First-principles data

## CuInZrSe2S [Pnma]
hybrid DFT (HSE06) results
calculated electronic band gap: 0.74 eV

## BeB2C2 [P-421m]
DFT (r2SCAN) results
density: 2.90 g cm⁻³
atomisation energy per atom: 6.22 eV atom⁻¹

## Ba4Mg2Cd2SbAs3F4 [Cmm2]
DFT (r2SCAN) results
density: 5.38 g cm⁻³
atomisation energy per atom: 3.95 eV atom⁻¹

## Ta2PtSe7(100) [C2/m]
r2SCAN+rVV10 results
surface energy σ: 0.19 J/m^2

## Ta55Sb8Se10 [C2]
DFT (r2SCAN) results
ΔH_f: -0.18 eV atom⁻¹

## ordered Sr2ZrGe0.5Si0.5O6 [R-3]
DFT (r2SCAN) results
V/N: 12.1 Å³/atom

## CaLa2Te4 [R-3m]
hybrid DFT (HSE06) results
calculated lowest direct bandgap: 2.34 eV

## Ta3Re4Al(104) [I4/mmm]
DFT (r2SCAN) results
work function: 4.30 eV

## Al2SiO5(110) [Pnnm]
DFT (r2SCAN) results
ionization energy: 7.75 eV

## KGaAl2Te4 [C2/c], neutral missing Ga atom
DFT (r2SCAN) results
M_tot(with vacancy) − M_tot(pristine): 1 μB

## Sr3Ge2Sb4 [P21/c]
DFT (r2SCAN) results
bulk modulus K: 37 GPa

## Pb3Hf2O10 [Pca21]
DFT (r2SCAN) results
bulk modulus K: 151 GPa

## K5La4HO8 [P-1]
DFT (r2SCAN) results
V/N: 18.8 Å³/atom

## ordered TiRu2Sn0.5Ge0.5(100) [P4/mmm]
DFT (r2SCAN) results
remark: may be polar
surface energy σ: 2.29 J/m^2

## RbSc2Hf4B10O2 [P3m1]
DFT (r2SCAN) results
bulk modulus K: 196 GPa

## Al2SbAsO8 [P2]
G₀W₀@r2SCAN (with r2SCAN's spin-orbit coupling added) results
calculated min. direct gap (G0W0, incl. SOC): 5.32 eV
calculated energy of the minimum direct gap above E_g in G₀W₀ with SO coupling: 0.00 eV

## Li2Ni2B [Immm]
DFT (r2SCAN) results
V/N: 11.3 Å³/atom

## Cd2Nb2O7 [Ima2]
DFT (PBEsol) results
ΔH_f: -2.15 eV atom⁻¹

## Lu2Mg3O6 [R3m]
a search for hops corrected in HSE06 (with a learned potential, which alone relaxed some or all structures) results
HSE06 migration barrier of interstitial Cu along the lowest-energy path: 0.28 eV

## MnFe3Pt5(001) [Cm], slab: large
learned potential, on a structure that it relaxed and DFT didn't results
E_ads(O) from an ML potential on its own relaxed geometry without DFT relaxation: 1.02 eV

## Ti4Sb2S11 [P3]
r2SCAN+rVV10 results
ΔH_f: -1.11 eV atom⁻¹

## LiSr2TaN3F [Pbca]
hybrid DFT (HSE06) results
calculated lowest direct bandgap: 4.12 eV

## Ca2CuO2I2 [P4/mcc]
r2SCAN+U+rVV10 results
energy barrier for interlayer sliding: 0.36 meV Å⁻²
energy barrier for interlayer sliding at the more resistant gap if two exist: 0.36 meV Å⁻²

## CuMg8Mn7O24 [P-1]
r2SCAN+U results
total magnetic moment per atom: 0.38 Bohr magnetons per atom

## Cu2AlTe3 [Imm2]
DFT (r2SCAN) results
ΔH_f: -0.31 eV atom⁻¹

## RbLiHfO3 [C2/c]
DFT (r2SCAN) results
ΔH_f: -2.79 eV atom⁻¹

## LiCaLaWO6 [Pc]
DFT (r2SCAN) results
ΔH_f: -3.00 eV atom⁻¹

## Mo5Ge3(101) [I4/mcm]
DFT (r2SCAN) results
surface energy σ: 1.83 J/m^2

## Y2AcSe4(131) [Cmcm]
DFT (r2SCAN) results
surface energy σ: 0.65 J/m^2

## Na2LiBiO4 [P42/mnm], neutral O vacancy, O-rich
r2SCAN+rVV10 results
energy of formation: 1.70 eV

## Sr5Nb14O28 [P-6]
DFT (r2SCAN) results
bulk modulus K: 100 GPa

## ZnGe2O5 [P21/c]
hybrid DFT (HSE06) results
calculated electronic band gap: 3.13 eV